a freestanding (100)-oriented monoclinic ZrO2 (P21/c) thin film with a thickness of 4 cation layers (bare) was studied in r2SCAN+rVV10 (remark: this method missed its lab check), where its interlayer relaxation between cation layers 1 and 2 relative to the bulk (numbered from the surface, averaged over both faces) equals -2.3 % and its interlayer relaxation between cation layers 2 and 3 relative to the bulk (numbered from the surface, averaged over both faces) equals 0.5 %.
Within r2SCAN+rVV10, an unsupported 8-cation-layer (101) slab cleaved from ferroelectric o-HfO2 (Pca21) (polar axis c, with 3 HF taken up on each face per 36 Å² cell) (remark: not checked against measurements; it may have no barrier to the lower form; only metastable) is found to have an expansion (+) or contraction (−) of the 1–2 cation layer spacing relative to bulk (numbering starts at the face the polarization points toward) of -7.1 %, an expansion (+) or contraction (−) of the 2–3 cation layer spacing relative to bulk (numbering starts at the face the polarization points toward) of 1.0 %, an expansion (+) or contraction (−) of the 3–4 cation layer spacing relative to bulk (numbering starts at the face the polarization points toward) of 0.6 %, an expansion (+) or contraction (−) of the 4–5 cation layer spacing relative to bulk (numbering starts at the face the polarization points toward) of 2.4 %, an expansion (+) or contraction (−) of the 5–6 cation layer spacing relative to bulk (numbering starts at the face the polarization points toward) of 2.2 % and an expansion (+) or contraction (−) of the 6–7 cation layer spacing relative to bulk (numbering starts at the face the polarization points toward) of 4.2 %.
an unsupported 8-cation-layer (011) slab cleaved from ferroelectric o-Hf0.5Zr0.5O2 (Pca21) (polar axis c, Hf and Zr in alternate planes, with 3 HCl taken up on each face per 37 Å² cell) was studied in r2SCAN+rVV10 (remark: not checked against measurements; it may have no barrier to the lower form; only metastable), where its expansion (+) or contraction (−) of the 1–2 cation layer spacing relative to bulk (numbering starts at the face the polarization points toward) equals -7.9 %, its expansion (+) or contraction (−) of the 2–3 cation layer spacing relative to bulk (numbering starts at the face the polarization points toward) equals 4.1 %, its expansion (+) or contraction (−) of the 3–4 cation layer spacing relative to bulk (numbering starts at the face the polarization points toward) equals 0.2 %, its expansion (+) or contraction (−) of the 4–5 cation layer spacing relative to bulk (numbering starts at the face the polarization points toward) equals 1.1 %, its expansion (+) or contraction (−) of the 5–6 cation layer spacing relative to bulk (numbering starts at the face the polarization points toward) equals 0.9 % and its expansion (+) or contraction (−) of the 6–7 cation layer spacing relative to bulk (numbering starts at the face the polarization points toward) equals -1.7 %.